When a surface Ru atom (bonded to 2 H and 9 Ru; level with the adsorbate-free surface's top heavy atom; one of 3 alike) beside reacted Ta(NtBu)(NEt2)3 (turned into C16H40N4Ta (with H from the slab, with no bond to the surface)) on Ru(0001) fully covered with fcc-site H (adsorbed at a surface density of 0.63 × 10¹⁴ per cm²) is calculated with RPBE ΔSCF on r2SCAN+rVV10 geometries (remark: its lab check passed, but had no case like this; other products may be lower), the Ru 3d5/2 core-level binding energy (CLBE, Fermi-level reference, aligned to one measured peak) is 279.72 eV and the ΔEB(Ru 3d5/2) relative to the substrate line is -0.27 eV.